| Formula | Symmetry | System | Functional | γ<sub>surf</sub> [J/m2] |
|---|---|---|---|---|
| InSiO<sub>3</sub> | P-31m, #162 | (10-10) face | DFT-r2SCAN | 1.0 |